First-principles data

| formula | space group | method | result |
|---|---|---|---|
| MgCdGe2O6 | R3, rhombohedral | PET-MAD-S 1.6 (machine-learned potential) | Hill shear modulus 81.00 GPa; aggregate Young's modulus Y (VRH) 210.3 GPa; C11 354.5 GPa; C12 150.6 GPa; C13 84.74 GPa; C33 253.6 GPa |
| Pt2Cu3 | R-3m, rhombohedral | PET-OMat-S (machine-learned potential) | Hill shear modulus 68.12 GPa; aggregate Young's modulus Y (VRH) 181.5 GPa; C11 317.4 GPa; C12 124.6 GPa; C13 123.4 GPa; C33 257.1 GPa |
| Fe3Ni3O8 | Imm2, orthorhombic | MACE-MPA-0 (machine-learned potential) | Hill shear modulus 64.72 GPa; aggregate Young's modulus Y (VRH) 170.3 GPa; Poisson's ratio (Voigt–Reuss–Hill average) 0.316; longitudinal wave velocity of the polycrystalline aggregate 6.871 km/s; transverse wave speed cT in a polycrystalline solid 3.563 km/s; Debye temperature from elastic constants 534.3 K |
| PbZnS2 | R-3m, rhombohedral | PET-MAD-S 1.6 (machine-learned potential) | Hill shear modulus 22.51 GPa; aggregate Young's modulus Y (VRH) 61.36 GPa; C11 101.3 GPa; C12 64.99 GPa; C13 52.38 GPa; C33 132.3 GPa |